Calculated properties

When Ag6Pd (R-3) is calculated with GFN1-xTB (tight binding), the elastic modulus C44 is 23.39 GPa, the Poisson's ratio ν_H in the Hill approximation is 0.395, the polycrystalline longitudinal sound velocity is 3.967 km s⁻¹, the S-wave velocity of the polycrystalline material is 1.655 km s⁻¹ and the Debye temperature (elastic) is 210.9 K.
When YBi (Pm-3m) is calculated with HSE06 (remark: doubtful), the average band velocity magnitude at E_F is 4.423 10⁵ m/s.
We ran r2SCAN on β-stannous sulfide (Cmcm, orthorhombic) ((001) plane strained biaxially by +2%) and found that its calculated band-gap energy is 0.47 eV. As measured, unstrained SnS (phase not stated) has a band gap of 1.11 eV (77 K, optical absorption).
We ran revTPSS on hexagonal AlCu₂Ti (P6₃/mmc, hexagonal) ((0001) plane strained biaxially by +1.5%) and found that its calculated band-gap energy is 0.00 eV.
We ran EV93 on monoclinic Ga₂In₂SSe₃ (Pm, monoclinic) and found that its calculated direct band gap is 1.280 eV.
When rhombohedral Hg₃CdS₄ (R3m, rhombohedral) (+1.2% uniaxial strain parallel to [11-20]) is calculated with r2SCAN, the E(ε) − E(0) is 0.498 meV/atom and the applied uniaxial stress (σ > 0 for tension) is 0.531 GPa.
When trigonal NiCuTl₂Cl₆ (P-3m1, trigonal) is calculated with PET-OMat-S (machine-learned potential) (remark: without LO-TO splitting), the highest-frequency Γ mode without LO–TO splitting is 256 1/cm.
When TaNb2Si2 (P4/mbm) is calculated with PBEsol, the E_f is -0.70 eV per atom.
When cubic IrFe₄Ti (F-43m, cubic) (↑↑↓↓ spin order) is calculated with TM, the mean density of states in a window of roughly ±0.2 eV centred on E_F is 1.227 states/eV per atom, the largest local magnetic moment (spin contribution) is 1.646 μB and the energy relative to the FM-initialized state is 161.4 meV per Fe atom.
When orthorhombic Ga₅N₂P₂As (Imm2, orthorhombic) is calculated with MACE-MPA-0 (machine-learned potential), the E_f is -0.28 eV per atom.
When hexagonal tungsten(IV) telluride (P-6m2, hexagonal) ((0001) plane strained biaxially by -1%) is calculated with r2SCAN, the harmonic mean of the directional hole effective masses is 0.614 m_0.
We ran PBEsol on orthorhombic ZrHf₂SiO₈ (Cmm2, orthorhombic) (constrained to the Hf₂TiSiO₈ lattice) and found that its harmonic mean of the directional hole effective masses is 2.133 m_0.
We ran r2SCAN on TaNbB4 (P6/mmm) and found that its length of lattice vector a is 3.093 Å, its unit cell dimension c is 6.643 Å, its density is 9.566 g/cm^3 and its mean nearest-neighbor separation is 2.003 Å.
When Sc6InGaN8 (C2) is calculated with r2SCAN, the calculated direct band gap is 1.359 eV.
When ZnPbO3 (R32) (R32 order with 71% unlike pairs) is calculated with r2SCAN, the cell volume per atom is 12.3 Å³/atom.
When monoclinic trilead tetraoxide (P2₁/c, monoclinic) is calculated with LDA, the compression modulus is 31 GPa.
When rhombohedral ZnCo₃Ca₂ (R-3m, rhombohedral) (constrained to the Ca₂Rh₃Zn lattice) is calculated with PBEsol, the magnetic moment is 0.55 μ_B/atom.
We ran HSE06 on Ir4HgGa3 (P4/mmm) (on the lattice of Ir4ZnGa3) and found that its mean density of states in a window of roughly ±0.2 eV centred on E_F is 0.116 states/eV per atom.
When hexagonal CoRbO₂ (P6₃/mmc, hexagonal) is calculated with mBEEF (remark: doubtful), the electron effective mass m* is 1.60 m_0.
When orthorhombic C₅H₃I₂N (Fmm2, orthorhombic) (under 1 GPa) is calculated with HSE06+D3, the longest I–X distance (X = first-shell neighbor) is 2.094 Å and the volumetric strain is -9.393 %.
When monoclinic AlCdCu₄ (C2/m, monoclinic) is calculated with PBEsol, the E_f is -0.06 eV per atom.
When orthorhombic BiSc₄Se₃ (Pmmm, orthorhombic) (+2.4% uniaxial strain parallel to [010]) is calculated with PBEsol, the calculated band-gap energy is 0.00 eV.
We ran r2SCAN on orthorhombic CrVTi (Imma, orthorhombic) (constrained to the TiTaCr lattice) and found that its mean density of states in a window of roughly ±0.2 eV centred on E_F is 1.140 states/eV per atom, its G_VRH is 39.40 GPa, its Young's modulus E in the Hill approximation is 106.6 GPa, its Poisson's ratio ν_H in the Hill approximation is 0.353, its polycrystalline longitudinal sound velocity is 5.629 km s⁻¹ and its S-wave velocity of the polycrystalline material is 2.682 km s⁻¹.
When CdGaPSe (R3m) is calculated with HSE06, the calculated band-gap energy is 1.53 eV.